When the reaction RhH* + H* → Rh* + H2* on Si-terminated MnP-type RhSi(011) (axes b < a < c) is calculated with optB88-vdW//rev-vdW-DF2 (remark: the same calculation in rev-vdW-DF2 missed its lab check; the saddle is only one stage's, and another may be higher; DFT didn't follow the whole path), the Ea relative to separately adsorbed reactants is 1.13 eV.
When c-[C(CHCH₃)CHCHCHCH]* + O* → c-[C(CHCH₂)CHCHCHCH]* + OH* on Rh(111) is calculated with r2SCAN+rVV10//rev-vdW-DF2 (remark: the same calculation in rev-vdW-DF2 missed its lab check; the slab's lower magnetic state isn't used), the Ea relative to separately adsorbed reactants is 1.35 eV.
When the reaction Ru(PhEt)* + O* → Ru* + cyclo[C(CH2CH3)(O)CHCHCHCHCH]* on Ru(0001) (PhEt: ethylbenzene) is calculated with RPBE//rev-vdW-DF2 (remark: only an estimate, as no saddle converged), the Ea relative to separately adsorbed reactants is 2.64 eV.
When the surface reaction H₂O* + Cl* ⟶ HCl* + OH* on the Co/Si-terminated CoSi₂(110) slab is calculated with r2SCAN+rVV10//rev-vdW-DF2 (remark: the same calculation in rev-vdW-DF2 missed its lab check), the Ea relative to separately adsorbed reactants is 0.46 eV.
We ran r2SCAN+rVV10//rev-vdW-DF2 on the reaction SiH4* + Cl* → SiH3* + HCl* on Mo(110) precovered with 8.9 Cl per nm² (1.12 nm² cell) (remark: the same calculation in rev-vdW-DF2 missed its lab check on clean surfaces' barriers; an adsorbed state may be short-lived; it may split as it lands; a lower path, on which other bonds change too, may exist; only an estimate, as no saddle converged) and found that its Ea relative to separately adsorbed reactants is 2.00 eV.
We ran r2SCAN+rVV10//rev-vdW-DF2 on the reaction Ti(N(CH3)2)3(Cp)* + H* → Ti(N(CH3)2)3* + CpH* on Al-terminated γ-TiAl(110) (remark: the same calculation in rev-vdW-DF2 missed its lab check; the energy of spin polarization is rev-vdW-DF2's; the program warned about an electronic state; only an estimate, as no saddle converged; the slab's lower magnetic state isn't used) and found that its Ea relative to separately adsorbed reactants is 1.89 eV.
We ran r2SCAN+rVV10//rev-vdW-DF2 on the reaction Ta(N(CH3)2)(NH)* + H* → Ta(NH)* + HN(CH3)2* on N-terminated ε-TaN(10-11) (remark: the same calculation in rev-vdW-DF2 missed its lab check; the saddle is only one stage's, and another may be higher; DFT didn't follow the whole path) and found that its Ea relative to separately adsorbed reactants is 2.26 eV.
We ran rev-vdW-DF2 on Al(N(CH₃)₂)3* + TaCl₅* → Al(N(CH₃)₂)3Cl* + TaCl₄* on the Al-terminated Al₃Ta(110) surface (remark: this method missed its lab check) and found that its Ea relative to separately adsorbed reactants is 1.23 eV.